First-principles data

r²SCAN predicts that an O atom (bonded to 2 Ga and 1 Zn; 2.78 Å from the defect) at an O vacancy holding one H (charge +1; as H on metal; the missing O was bonded to 1 Ga and 3 Zn; nearest metals Ga at 1.8 Å, Zn at 2.1 Å, Zn at 2.3 Å, Zn at 2.8 Å and Zn at 2.9 Å) in InGaZnO4 quenched into the amorphous state at 270 K ps⁻¹ (remark: such values missed their lab check; a learned potential made the glass) has a nuclear quadrupole coupling constant C_Q of ¹⁷O of 4.56 MHz and an asymmetry parameter η of the electric field gradient tensor of 0.75.